First-principles data

r²SCAN+rVV10 gives the (041) surface of TiMoTc (Cmcm) a surface energy of 3.43 J/m2.

HSE gives InAl7Si16O40(O2)4 (P1) a calculated band gap of 5.44 eV.

r²SCAN+U (on a learned potential's structures, which DFT didn't relax again where its forces were small, with any size correction from that potential's own relaxations) gives geikielite (MgTiO₃) a migration barrier for interstitial Cu along the easiest path of 1.653 eV.

r²SCAN gives Li5Ti3O8 (R-3m) (remark: the magnetic order is undecided) a net magnetic moment of 0.00 μB/atom.